We ran r²SCAN+rVV10 with HSE06 band edges on Na vacancy in K6Na3GaSb4 (space group P63/mmc) (remark: further charges may be stable) and found that its no. of unpaired e⁻ (charge 0) is 1 and its no. of unpaired e⁻ (charge -1) is 0.00.
We ran r²SCAN with HSE06 band edges on the point defect S_P in Cu4SiP8 (space group I4_1/a, #88) (site 16f at 0.09 0.14 0.37) and found that its no. of unpaired e⁻ (charge +1) is 0.00, its no. of unpaired e⁻ (charge 0) is 1 and its no. of unpaired e⁻ (charge -1) is 0.00.
When Au on Y's site in Y3Au3Sb4 (space group I-43d) is calculated with r²SCAN with HSE06 band edges (remark: further charges may be stable), the no. of unpaired e⁻ (charge 0) is 0.00, the no. of unpaired e⁻ (charge -1) is 1 and the no. of unpaired e⁻ (charge -2) is 0.00.
We ran r²SCAN with HSE06 band edges on Al on Zr's site in CaZr2TeO8 (space group Cmmm) and found that its no. of unpaired e⁻ (charge +1) is 0.00, its no. of unpaired e⁻ (charge 0) is 1 and its no. of unpaired e⁻ (charge -1) is 0.00.
When the point defect S_Se in Mg5SeS4 (space group I4/mmm, #139) is calculated with r²SCAN with HSE06 band edges (remark: Its formation energy is below zero at every Fermi level, so either the crystal takes up this defect in bulk, or a competing phase that would limit it isn't listed), the no. of unpaired e⁻ (charge +1) is 1 and the no. of unpaired e⁻ (charge 0) is 0.00.
We ran r²SCAN+rVV10 with HSE06 band edges on the point defect Zr_Sc in ScSbTe3 (space group Pnma, #62) and found that its no. of unpaired e⁻ (charge +1) is 0.00, its no. of unpaired e⁻ (charge 0) is 1 and its no. of unpaired e⁻ (charge -1) is 2.
When the point defect F_S in copper(I) tetrathiomolybdate (space group P-42m, #111) is calculated with r²SCAN+rVV10 with HSE06 band edges, the no. of unpaired e⁻ (charge +1) is 0.00 and the no. of unpaired e⁻ (charge 0) is 1.
When the point defect In_Ba in Ba2InGaO5 (space group Imma, #74) is calculated with r²SCAN with HSE06 band edges, the no. of unpaired e⁻ (charge +1) is 0.00, the no. of unpaired e⁻ (charge 0) is 1 and the no. of unpaired e⁻ (charge -1) is 0.00.